Calculated properties

compound & symmetry & case & method & remark & result \\
\hline
monoclinic CoNi4Si10 & No. 12 & - & MACE-MPA-0 (machine-learned potential) & - & incompressibility 176 GPa \\
CdHfAs2O8 & I-4m2 & - & revPBE & - & calculated largest Eg near the Fermi energy 2.857 eV; calculated electronic gap between occupied and empty levels 2.857 eV \\
1T-hafnium disulfide & - & arsenic incorporated on the sulfur sublattice, doped at 1 in 18, biaxially strained by -1% in the (0001) plane & PBE+D3(BJ) & - & unit-cell parameter a 3.569 Å; lattice parameter c 5.715 Å; mean dopant–neighbour distance over the 3 closest atoms 2.676 Å; ΔV/V (per-atom volumes) -1.081 % \\
orthorhombic MgZnGeO4 & No. 74 & - & revPBE+D3(BJ) & - & calculated largest Eg near the Fermi energy 2.132 eV; calculated electronic gap between occupied and empty levels 2.132 eV \\
CuNi3I8 & C2/m & sheet, 2 layers & r2SCAN+rVV10 & - & density of states N(E) averaged over approximately EF ± 0.2 eV 0.437 states/eV per atom; DOS spin polarization near EF 0.78 %; largest atomic spin magnetic moment 1.344 μ_B \\
Mn3Ir & - & (0001)-oriented slab, ~8 Å thick & LDA & - & density of states N(E) averaged over approximately EF ± 0.2 eV 1.133 states/eV per atom \\
(100) tetragonal SnSi2Ge3 surface & No. 119 & hydrogen-terminated film, 8.1 Å thick & PBEsol & - & surface energy referenced to the bulk and molecular H2 0.289 J/m^2 \\
(001) cubic sodium selenoantimonate surface & - & 11.1 Å thick film & revPBE+D3(BJ) & doubtful: it includes the strain energy of another functional's geometry & surface energy 0.55 J/m^2 \\
rhombohedral PbCdTe2 & No. 166 & iron incorporated on the lead sublattice, 1 of 7 replaced & SevenNet-l3i5 (machine-learned potential) & - & energy of substitution 1.85 eV \\
monoclinic ordered Sn0.2Si0.8C & No. 8 & neutral carbon vacancy (site 3 of 5), periodic cell with 30 atoms & r2SCAN & - & cell spin magnetic moment 1.954 μ_B; largest atomic spin magnetic moment 0.093 μ_B \\
orthorhombic Sc2InGaN4 & No. 25 & - & rSCAN & doubtful: it includes the strain energy of another functional's geometry & formation energy per atom -1.07 eV/atom \\
rhombohedral Zn3TeO6 (zinc orthotellurate) & No. 146 & neutral zinc vacancy (site 1 of 3), 40-atom simulation cell, with respect to the elemental phases & MACE-MPA-0 (machine-learned potential) & - & energy of formation 4.45 eV \\
trigonal SnSTe & No. 156 & two-dimensional crystal, 2-layer-thick film & r2SCAN+D3(BJ) & - & average nearest-neighbor distance ⟨dNN⟩ 2.727 Å; height difference Δz between the highest and lowest atoms 9.286 Å; mean interlayer distance 5.916 Å \\
ZrHf2TiO8 & C222 & - & PBE & - & formation energy per atom -3.40 eV/atom \\
Si7C & - & two-dimensional crystal & PBE & - & electron affinity (EA) 4.64 eV \\
monoclinic ordered Sn0.5Si0.5O2 & No. 3 & neutral lithium interstitial, periodic cell with 36 atoms & PBEsol & - & largest displacement of a host atom 0.494 Å \\